First-principles data

Calculations on AlCl3 adsorbed on Ru(0001), with a full layer of H in fcc hollows (coverage 0.99 per nm², intact) with r2SCAN+rVV10 yield a shortest interfacial Al-Ru bond, adsorbate Al to substrate Ru of 2.78 Å and a largest change in Al-Cl bond length on adsorption of 0.065 Å.